DFT results

Calculations on Ga2NAs (P3m1) with r²SCAN+rVV10 (remark: doubtful: it includes the strain energy of another functional's geometry) yield a formation enthalpy of -0.22 eV per atom.
Calculations on the hafnium tantalum nitride HfTaN2 (P-3m1, trigonal) with r²SCAN (remark: doubtful: it includes the strain energy of another functional's geometry) yield a formation enthalpy of -1.21 eV per atom.
With MACE-MPA-0 (machine-learned potential), we obtain for FeCoNiPt intermetallic (P4/mmm, tetragonal) a formation enthalpy of -0.09 eV per atom.
Calculations on C3Si5 (P3m1) with r²SCAN yield a formation enthalpy of 0.08 eV per atom.